Simulation summary

Calculations on tetragonal Nb$_2$Co$_2$SiGe [P$\bar{4}$m2] with DFT (LDA) (remark: doubtful: it includes the strain energy of another functional's geometry) yield a ΔE$_{mix}$ vs. F$\bar{4}$3m NbCoGe and F$\bar{4}$3m NbCoSi of -0.004 meV/atom.